gas-phase dissociative ionization e⁻ + CoCp(py) → CoCp + pyridine⁺ + 2 e⁻, py: pyridine by B2GP-PLYP-D3(BJ)//ωB97X-D3(BJ) (remark: not checked against measurements) -> thermochemical reaction threshold ΔE(0 K) 10.72 eV
hydroxylated (0001) surface of α-Al2O3 at a bridging OH coverage of 15.3 nm⁻², band of the O-H stretch of hydrogen-bonded OH bonded to two Al (the lower in wavenumber of 2 such; one mode per cell) at the reacting site before the step O-SiMe3* + Al2Me6 → O-Al2Me5* + SiMe4 (earlier: SiMe3(NMe2) binds at O-H and loses NMe2 as HNMe2), 1.4 nm² cell by r2SCAN+rVV10 (remark: such values missed their lab check in r2SCAN+rVV10) -> vibrational frequency in the harmonic approximation 3595 1/cm, ω_harm (D in place of H) 2617 1/cm
zinc sulfide (F-43m), Ag_i at the 30° Zn-core Shockley partial, Burgers vector 1/6⟨112⟩, line along ⟨110⟩, glide plane (111), core structure: glide set, unreconstructed, one defect per 15.2 Å of line by HSE06 on r2SCAN geometries (remark: the same calculation in r2SCAN missed its lab check in Si; includes the potential of a charged line, which depends on the cell) -> binding energy to the dislocation in charge state +1 (positive = attractive) 0.18 eV, binding energy to the dislocation in charge state -1 (positive = attractive) 3.00 eV
transition state 2 of the aqueous SiF3-NHSi(NH2)3 + HF reaction (Si-N cleavage, silicon nitride cluster model), 3 further explicit waters, etchant at 1 mol/L, associative path; at this point: Si-O forms by ωB97M-V/SMD//B3LYP-D4 -> bond order (Wiberg) of the Si–N linkage to the departing fragment 0.70, IAO charge on the central Si atom 1.98 e, leaving N atom charge (IAO) -1.19 e, Wiberg bond index of the forming Si–O bond 0.10
gallium nitride, Mn_Ga–Zn_Ga pair, charge 0, spin 3/2, about Cs symmetry, nucleus: N with 1 Mn at 1.81 Å, 2 Ga at 1.97 Å and 1 Zn at 2.13 Å, 1.81 Å from the atom with the most spin by HSE06 -> smallest-magnitude principal value of the ¹⁴N hyperfine tensor -0.63 MHz, principal component of A(¹⁴N) with the second-largest magnitude -3.66 MHz, largest-magnitude principal value of the ¹⁴N hyperfine tensor -9.01 MHz, core-polarization contribution to the ¹⁴N isotropic hyperfine coupling constant 2.50 MHz
CuI adsorbed on Al/Cu-terminated θ-CuAl2(101) by detailed balance with unit sticking on RPBE//rev-vdW-DF2 (remark: the same calculation in rev-vdW-DF2 missed its lab check on binding energies) -> log₁₀ of the desorption rate coefficient in s⁻¹ at 200 °C -10.5, log₁₀ of the desorption rate coefficient in s⁻¹ at 300 °C -5.9, log₁₀ of the desorption rate coefficient in s⁻¹ at 400 °C -2.7
the reaction CCHCHC* → CHCHC* + C* on Al-terminated Ni2Al3(10-11) by harmonic transition-state theory on optB88-vdW//rev-vdW-DF2 (remark: the same calculation in rev-vdW-DF2 missed its lab check on barriers) -> log10 of the rate constant of the forward reaction in s⁻¹ at 200 °C -1.1, log10 of the rate constant of the forward reaction in s⁻¹ at 300 °C 1.4, log10 of the rate constant of the forward reaction in s⁻¹ at 400 °C 3.1, log₁₀(k_−1/s⁻¹), reverse step, per site with θ = 1 for each reacting adsorbate, T = 300 °C -3.7
wurtzite ZnO(10-10) fluorinated to 11.9 F/nm², C atom (in C5H7O2; bonded to 3 H and C; one of 2 alike) of reacted acetylacetone (enol) (split into C5H7O2 (on Zn) and H (on O)), coverage 0.75 per nm² by HSE06 ΔSCF on r2SCAN+rVV10 geometries (remark: not checked against measurements; the surface is metastable, as it has a lower form; other products may be lower) -> C 1s chemical shift relative to C bonded to 3 H and C in gas-phase Hacac, mean of 2 such atoms -0.03 eV
In dangling bond (back-bonded to two P and one O) near the Al2O3/In-terminated InP(001) interface, 0.5 Å into the InP from interface 1, the upper cation-terminated (001) face of InP against Al2O3, total charge +1, reaction: In-H → bare In + H in a nearby bond by HSE06 (remark: one path at one site in one model; the bonds that change differ from those named; not checked against measurements) -> ETS relative to neutral passivated site + hole at InP VBM 0.49 eV, final-state energy relative to the neutral passivated site and a hole at the InP valence-band maximum -0.25 eV
Si0.5Ge0.5(100), with OH on each dimer's Si and H on its Ge, on alternate sides of the row, reaction O-H* + TiCl4 → O-TiCl3* + HCl (first ligand exchange), 1.22 nm² cell by RPBE//r2SCAN+rVV10 (remark: not checked against measurements; one random arrangement of the alloy) -> precursor-state adsorption energy before reaction (negative = bound) 0.34 eV, reaction energy with both reactants and products at infinite separation 0.00 eV, energy of the separated products relative to the separated reactants, at the best site found -0.04 eV, energy of the adsorbed products relative to the separated reactants, before desorption 0.39 eV, product desorption energy -0.39 eV
bixbyite In2O3 (Ia-3), Au on In's site, on the In site with 6 O neighbours at a mean 2.18 Å, net spin 0 μB at charge +2 and 1 μB at charge +1 by r2SCAN (remark: one charge is never the lowest (negative U); the host also self-traps holes; such barriers missed their lab check, and real ones can be far lower) -> height of the crossing point above the initial-state minimum in the configuration coordinate diagram, hole capture at q = +1 0.02 eV
homogeneous gas-phase protolytic reaction between Nb(CH3O)5 and HCl producing Nb(CH3O)4Cl and CH3OH by r2SCAN-D4//ωB97X-D3(BJ) (remark: the same calculation in ωB97M-V missed its lab check on transition metals' reaction enthalpies) -> H(products) − H(reactants) at 298 K -35.1 kJ mol⁻¹
zinc-blende InP (F-43m), interstitial P, charge 0, Cs symmetry, local vibrational mode: the highest of 3 found about its light atoms, mainly a stretch of P-P by PBEsol at r2SCAN's lattice -> harmonic frequency calculated in the 64-atom host supercell with one k-point 478 1/cm
a single Na adatom on bare monoclinic ZrO2(-111) by transition-state theory on rev-vdW-DF2 with r2SCAN+rVV10's prefactor (remark: the same calculation in r2SCAN+rVV10 missed its lab check on barriers) -> hopping rate per path in the easiest direction at 25 °C 320000 s⁻¹, hopping rate per path in the easiest direction at 100 °C 8.7e+06 s⁻¹, hopping rate per path in the easiest direction at 250 °C 3.8e+08 s⁻¹, hopping rate per path in the easiest direction at 400 °C 3.1e+09 s⁻¹
Hf on Si's site near the interface of monoclinic HfO2(001) on amorphous SiO2, 1.6 Å into the amorphous SiO2 from interface 2, at a site bonded to 4 O, Fermi level at the VBM of monoclinic HfO2, against hcp Hf and Si by HSE06 (remark: one site in one model; includes a wider rearrangement of the stack; not converged with the cell's size; a hybrid's energy for a metal is a doubtful reference; not checked against measurements) -> formation energy (q = -2) 11.40 eV
β-ZrF4(100) with one added ZrF4 unit, ligand transfer F* + AlCl(CH3)2 → CH3* + AlFCl(CH3), which hands CH3 to the added Zr atom (originally bonded to 6 F), 1.54 nm² cell by RPBE//r2SCAN+rVV10 (remark: r2SCAN+rVV10 missed its lab check on barriers; a higher saddle may lie on the way; a lower path may exist; a surface atom is also pulled from its site) -> energy barrier from the adsorbed state 1.02 eV, transition state energy with respect to the separated reactants 0.62 eV, reverse activation energy from the adsorbed products 1.05 eV
bare Cu(111), surface Cu atom (bonded to 9 Cu, and to N of the adsorbate; 0.3 Å above the adsorbate-free surface's top heavy atom; Cu-Cu 2.53 to 2.67 Å, Cu-adsorbate N 2.10 Å; one of 2 alike) beside intact adsorbed W(NtBu)2(NMe2)2, coverage 0.67 per nm² by r2SCAN ΔSCF on r2SCAN+rVV10 geometries (remark: its lab check passed, but had no case like this) -> Cu 2p3/2 binding energy (referenced to the Fermi level, calibrated to one measured line) 932.69 eV, Cu 2p3/2 binding energy shift relative to the substrate peak -0.12 eV, initial-state part of BE(Cu 2p3/2) − BE(substrate Cu 2p3/2) 0.04 eV, core-hole screening contribution to the Cu 2p3/2 BE shift relative to the substrate signal -0.16 eV
near-interface trivalent silicon (two Si back bonds, one O back bond), HfO2 on Si(001), 0.6 Å into the Si from interface 2, the lower (001) face of Si against HfO2, total charge 0, reaction: among the atoms of Si-F + H2O, a step that breaks Si-F, Hf-O, O-Hf, Hf-O and O-H and forms Si-O, O-Hf, O-H, Hf-F and Hf-O by HSE06 + transition-state theory with a kT/h prefactor (remark: one path at one site in one model; a more direct path may be much lower; an end point may not be fully relaxed; more than one step, with one saddle converged; not checked against measurements) -> log10 of the zero-point-energy-corrected forward reaction frequency in Hz (s⁻¹) at 125 °C -9.9, log10 of the zero-point-energy-corrected forward reaction frequency in Hz (s⁻¹) at 400 °C -0.4
transition state of the gas-phase abstraction ScCp2Cl + SiH3 → ScCp2 + SiH3Cl, doublet path by ωB97X-D3(BJ) -> magnitude of the imaginary vibrational frequency 272 1/cm, additional inter-reactant Sc–Si bond distance 2.61 Å, MBO of the extra Sc–Si bond between the two reactants 0.55, additional inter-reactant Sc–H bond distance 2.42 Å, MBO of the extra Sc–H bond between the two reactants 0.18, Hirshfeld charge of the first reactant fragment 0.00 e
ZrHCl3(ads) → ZrCl3(ads) + H(ads) on Al-terminated D023-ZrAl3(110) by RPBE//rev-vdW-DF2 -> forward barrier Ea,fwd, referenced to the adsorbed reactant 0.61 eV
monoclinic HfO2 (P21/c), Ti on Hf's site next to interstitial Li, charge 0, spin 1/2, about C1 symmetry, nucleus: Hf with 7 O at 2.04 to 2.25 Å, 3.37 Å from the atom with the most spin by HSE06 -> net unpaired spin inside the atomic Voronoi polyhedron 0.002 electrons, d contribution to the site's PAW-sphere spin magnetisation 0.001 electrons
bare Mo(110), band of the antisymmetric N-C stretch of CH3 bonded to N (mixed with the rock of CH3 bonded to N; one mode per cell) at the reacting site after the step SiMe3(NMe2) → SiMe3* + NMe2*, 1.1 nm² cell by rev-vdW-DF2 (remark: not checked against measurements; the product may have lower forms) -> IIR per cell (E ⊥ surface) 0.0 km/mol
amorphous La2Si2O7, one Ar atom by rev-vdW-DF2 on r2SCAN+rVV10 geometries (remark: not checked against measurements; a learned potential made the glass; in some cells one of the path's saddles is unconfirmed, so the barrier may be too low, or what the saddle joins is unconfirmed, or the top is approximate, as no saddle converged) -> median permeation barrier over 5 cells (highest point on the lowest-barrier path through the glass, relative to the free gas) 2.77 eV, median Ea for diffusion (highest transition state on the easiest route through the glass vs. the most stable site, n = 5 cells) 2.41 eV
H3O⁺-promoted acid hydrolysis of the Si-Cl bond of the halogen-etched Si model cluster Si(SiH3)3-Cl in water, no further explicit waters, etchant at 1 mol/L, direct path with no adduct by LC-ωPBE-D3(BJ)/SMD//B3LYP-D4 (remark: this method missed its lab check; with so few waters the barrier may be far off) -> largest free energy barrier at 25 °C measured from the reactants or any preceding minimum 196.4 kJ mol⁻¹, log₁₀(k_TST/s⁻¹) per bond (25 °C, [etchant] = 1 M) -21.6